Simulation summary

Formula; Symmetry; System; Functional; Remark; Highest power factor over relaxation time (300 K) [×10¹⁰ W/(m K² s)]; Highest power factor over relaxation time (600 K) [×10¹⁰ W/(m K² s)]; Highest power factor over relaxation time (900 K) [×10¹⁰ W/(m K² s)]
sodium hexanitrorhodate(III) (Na3Rh(NO2)6); R-3m; n-type conduction; HSE06+SOC; The electrons are so heavy that they may hop rather than move in bands, which the calculation assumes; 12; 10; 9.8